compound	symmetry	system	functional	remark	result	experiment
Al3TiRh4	P4/mmm	-	PBEsol	-	elastic constant C33 274.7 GPa; elastic constant C44 109.5 GPa; Poisson's ratio (Hill average) 0.350; longitudinal speed of sound in a polycrystal 6.084 km/s; transverse speed of sound in a polycrystal 2.919 km/s; elastic Debye temperature 410.5 K	-
TiNb5Al2C4	P3m1	-	PBEsol	-	bulk modulus 202 GPa	-
Sr2RuAgSi2	P-4m2	-	PBEsol	without LO-TO splitting	top optical phonon 321 cm-1	-
In3AlSb2As2	R3m	-	MN12-SX	-	calculated band gap 0.0 eV	-
ordered Zn0.5Cd0.5N6	P1	-	PBEsol	-	transverse speed of sound in a polycrystal 1.443 km/s; elastic Debye temperature 194.3 K	-
NaBeSb	P63/mmc	-	r2SCAN	-	energy of formation -0.3 eV/atom	-
MgZn3SeS2Te	Amm2	-	r2SCAN	-	mean electron mass 0.19 m_e	-
Li2TlBiO4	I-42m	-	GAM	doubtful: it relaxed to a cell whose proportions differ from the given one's by over 8%	volume 15 Å³/atom	-
Hf3S2Se3Te	P3m1	-1.6% biaxial strain in the (0001) plane	r2SCAN	-	calculated band gap 0.0 eV	-
In6GaAlP8	R3m	-	PET-OMAD-S (machine-learned potential)	-	volume 24 Å³/atom	-
CaGeF6	Fm-3m	-	vdW-DF2	-	calculated band gap 5.4 eV	-
Ru2CO	R3m	-	PBEsol	-	energy of formation 0.2 eV/atom	-
Sc2SbBi	P63/mmc	at 2 GPa	vdW-DF3-opt1	-	volume 25 Å³/atom	-
LaCu2BiO2S2	P4mm	-	r2SCAN	-	calculated band gap 0.8 eV	-
zinc-blende CdS	F-43m	+0.5% biaxial strain in the (110) plane	DD-PBE0	-	calculated smallest direct gap 2.062 eV	unstrained CdS (sphalerite, F-43m): band gap = 2.42 eV (298 K)
SrZnTeO5	C2/c	-	GW (G0W0@HSE06)	-	calculated band gap 4.8 eV	-